Calculated properties

compound; space group; system; functional; result
3R-calcium disilicide; -; spin-orbit: if heavy; r2SCAN; "minimum over directions of the phonon-limited resistivity ρ at 300 K (r2SCAN, with SOC correction if any) 31.87 micro-ohm cm; r2SCAN electrical resistivity anisotropy ratio (max/min, including any SOC correction) 1.49; electrical resistivity due to phonon scattering at 77 K in the Ziman approximation, using r2SCAN with any correction for spin-orbit interaction 3.44 micro-ohm cm; (1/ρ)(dρ/dT) of the phonon-limited resistivity at 300 K in r2SCAN with any SOC correction 0.409 % per K; electron mean free time in the Drude model at 300 K 27.7 fs; plasma energy ħω_p (r2SCAN) 2.08 eV"
AlNbO3; P-6m2; -; HSE06; calculated band-gap energy 1.89 eV
Ti3Bi; Pm-3n; -; r2SCAN; V/N 18.7 Å³ per atom
WTeSe; P6_3mc; carriers: holes; PBEsol, with HSE06's band energies; "acoustic-phonon share of the inverse hole mobility 1/μh (nearest 5%) 40 %; density of states effective mass m*d of holes from HSE06 bands 0.75 m0"
HgNiO2; R-3m; temperature: 300; r²SCAN+U; "four-phonon scattering fraction for heat-carrying modes at 300 K from the Boltzmann transport equation with r2SCAN+U 9.0 %; mean free path at which the normalized cumulative κph reaches 0.5 at 300 K in r²SCAN+U BTE calculations 62.5 nm"
NaTl-type lithium aluminide; -; spin-orbit: if heavy; isotropic Eliashberg theory in r²SCAN; isotropic Eliashberg Tc (r2SCAN, SOC-corrected where applicable) 0.0 K
KIrO2; R-3m; -; r2SCAN; net magnetization 0.00 μB/atom
ZrTi2O; Cmmm; spin-orbit: if heavy; r²SCAN with the coupling to phonons; γ (r2SCAN, with SOC correction if any) 6.90 mJ/(mol K²)